Computed values

* hexagonal GaN, substitutional Mn on the Ga site complexed with substitutional S on the N site, charge 0, spin 5/2, about Cs symmetry, nucleus: Ga with 4 N at 1.91 to 1.97 Å, 3.3 Å from the atom with the most spin: DD-PBE0 on HSE06 geometries CQ(⁶⁹Ga) -12.8 MHz, Voronoi atomic spin population ρ 0.009 electrons